| formula | symmetry | case | theory | result |
|---|---|---|---|---|
| NaKGe₂As₂ | P3m1, trigonal | - | HSE06 | calculated minimum vertical band gap 1.054 eV |
| BiSc₂S | R3̄m, rhombohedral | Cl_S, sublattice concentration 1/7 | r²SCAN-L | DOS near EF (about ±0.4 eV) 0.504 states/eV per atom |